compound & symmetry & system & functional & result \\
\hline
VTe₂ & - & freestanding sheet, +1.5% uniaxial strain in its plane, at right angles to a shortest lattice vector & DFT-PBE & mean distance to the nearest neighbour 2.708 Å; height between the outermost atoms 3.447 Å; shortest distance from Te to its first shell of neighbours 2.708 Å; longest distance from Te to its first shell of neighbours 2.721 Å; transverse strain in the plane -0.308 % \\
Re₂SSe₃ & P3m1 & on the lattice of W2SSe3 & PBE+D3(BJ) & mean distance to the nearest neighbour 2.482 Å; mean distance from the Re site to its 6 nearest neighbours 2.503 Å \\
RuRhCo₆ & Pmm2 & +3.6% shear strain between [010] and [001] & DFT-PBEsol & mean distance to the nearest neighbour 2.415 Å; shortest distance from Ru to its first shell of neighbours 2.501 Å; longest distance from Ru to its first shell of neighbours 2.581 Å \\
Zr2S2SeTe & - & sheet, +3% biaxial strain in its plane & DFT-PBE & mean distance to the nearest neighbour 2.668 Å; height between the outermost atoms 3.183 Å; shortest distance from Zr to its first shell of neighbours 2.573 Å; longest distance from Zr to its first shell of neighbours 2.957 Å \\